Computed values

According to r2SCAN with independent particles and HSE06's gap, at 1064 nm, GdAu3O6 (No. 88) (gap: HSE06, wavelength: 1064, thickness: 500) has a refractive index at 1064 nm (for photon energies below the direct gap) of 2.45 and a refractive-index anisotropy Δn at 1064 nm (when below the direct energy gap) of 0.202.